First-principles data

When Mg2ZrAu2Ga2 (R-3m) is calculated with PET-MAD-S 1.6 (machine-learned potential), the C44 is 53.28 GPa, the ν_VRH is 0.288, the v_L (polycrystal) is 4.333 km/s, the polycrystalline shear wave velocity is 2.364 km/s and the elastic Debye temperature θ_D is 296.2 K.

When wurtzite gallium antimonide is calculated with PET-MAD-S 1.6 (machine-learned potential), the V/N is 28.9 Å3/atom.